Computed values

Crystal & Theory & Remark & log10(k$_f$/s⁻¹) at 200 °C & log10(k$_f$/s⁻¹) at 300 °C & log10(k$_f$/s⁻¹) at 400 °C & log10 of the reverse rate coefficient in s⁻¹ per surface site at 300 °C, for unit coverages of the reacting species \\
\hline
decomposition of adsorbed Mo(NH2)(CO)5 to adsorbed Mo(CO)5 and NH2 over the Mo/N-terminated (001) surface of β-Mo2N & harmonic transition-state theory on r2SCAN+rVV10//rev-vdW-DF2 & the same calculation in rev-vdW-DF2 missed its lab check on barriers & 1.4 & 3.6 & 5.2 & -8.7 \\